Calculated properties

crystal & space group & case & theory & remark & result & experiment \\
\hline
α-Ga2O3 & R-3c & +0.75% shear strain between [0001] and [11-20] & HSE06 hybrid DFT & - & theoretical band gap 4.60 eV & unstrained Ga2O3 (α, corundum, R-3c): band gap = 5.1 eV \\
Si3O4 & Pbam & - & r2SCAN meta-GGA & - & mean atomic volume 10.0 Å3/atom & - \\
ScNiNS & P4/mmm & - & revTPSS & - & optical reflectivity at a wavelength of 589 nm 40.48 %; real refractive index (589 nm) 1.421; extinction coefficient at 589 nm 1.921; real refractive index (193 nm) 1.720; extinction coefficient at 193 nm 1.548 & - \\
La4Ta2O11 & P-1 & - & HSE06 hybrid DFT & - & theoretical band gap 4.74 eV & - \\
KC$_{2}$N$_{2}$I & C2/m & - & DFT (PBEsol) & - & mean atomic volume 24.9 Å3/atom & - \\
LuCuO3 & Pbcm & +1.5% shear strain between [010] and [001] & HSE06 hybrid DFT & - & theoretical band gap 2.28 eV & - \\
CuMo$_{8}$ intermetallic & I4/mmm & +1.5% [110] uniaxial strain, lateral dimensions fixed & DFT-LDA & - & density of states N(E) averaged over approximately E$_{F}$ ± 0.2 eV 0.803 states/eV per atom & - \\
ordered Cd$_{0.5}$Hg$_{0.5}$Se & Imma & - & r2SCAN meta-GGA & - & mean atomic volume 23.8 Å3/atom & - \\
neptunium palladium silicide NpPd$_{2}$Si$_{2}$ & I4/mmm & +1.2% equibiaxial strain in (110) & r2SCAN meta-GGA & not the ground state & density of states N(E) averaged over approximately E$_{F}$ ± 0.2 eV 0.734 states/eV per atom; spin polarization near E$_{F}$ 13.25 %; strain energy E$_{s}$ 3.472 meV atom⁻¹; mean in-plane stress σ$_{∥}$ (positive = tensile) 2.363 GPa & - \\
NiZnC$_{4}$N$_{4}$ & P4$_{2}$/mcm & - & HSE06 hybrid DFT & - & mean atomic volume 18.3 Å3/atom & - \\
LaAu4Cd3 & P4/mmm & - & MS-B86bl & doubtful: it includes the strain energy of another functional's geometry & formation energy from the elements -0.30 eV atom⁻¹ & - \\
monoclinic benzene (C$_{6}$H$_{6}$) & P2$_{1}$/c & pressure: 0.5 GPa & DD-r2SCANH & - & theoretical direct band gap 7.022 eV & - \\
Cd2Hg2SeTe3 & Fmm2 & - & PET-OMAD-S (machine-learned potential) & - & Hill shear modulus 12.32 GPa; Young's modulus E in the Hill approximation 33.74 GPa; VRH Poisson's ratio 0.369; aggregate compressional wave velocity V$_{P}$ 2.937 km s⁻¹; S-wave velocity of the polycrystalline material 1.339 km s⁻¹; Θ$_{D}$ (elastic) 140.3 K & - \\
HfMoCN & P3m1 & - & r2SCAN meta-GGA & doubtful & formation energy from the elements -0.55 eV atom⁻¹ & - \\
GeAs2O7 & P63/m & on the lattice of SiAs2O7 & DD-r2SCANH & - & theoretical direct band gap 7.076 eV & - \\
C$_{7}$H$_{11}$NO$_{4}$ & P2$_{1}$ & pressure: 4 GPa & rVV10 & - & theoretical band gap 4.22 eV & - \\
cubic Ti6IrBi & Pm-3 & P = 3 GPa & DFT (PBEsol) & - & mean atomic volume 16.1 Å3/atom & - \\
ordered Zr$_{0.2}$Ti$_{0.8}$Se$_{2}$ & P-3m1 & - & HISS & doubtful & theoretical direct band gap 1.005 eV & - \\
Hg$_{6}$Se$_{4}$TeS & C222 & - & DFT-LDA & - & mean atomic volume 27.7 Å3/atom & - \\
Sr$_{2}$PtCd intermetallic & R3m & - & DFT (PBEsol) & doubtful & average electron speed at the Fermi level 4.420 10⁵ m/s & - \\
ordered Ta$_{1.5}$Nb$_{1.5}$In & I4mm & - & PBEsol+DMFT & - & max. long-lived d moment (PM state) 0.098 μB; largest instantaneous d-electron local moment 1.755 μB; quasiparticle mass enhancement 1/Z 1.065 & - \\
cesium silver carbide CsAgC$_{2}$ & P4$_{2}$/mmc & - & DFT (PBEsol) & - & mean atomic volume 29.1 Å3/atom & - \\
gallium selenide GaSe$_{2}$ & P1 & +2.4% [100] uniaxial strain, lateral dimensions fixed & r2SCAN meta-GGA & - & theoretical direct band gap 1.040 eV & - \\
barium calcium oxide BaCa$_{5}$O$_{6}$ & C2/m & - & HSE06 hybrid DFT & - & shortest Ca nearest-neighbour distance 2.319 Å; distance from Ca to its farthest first-shell neighbor 2.511 Å & - \\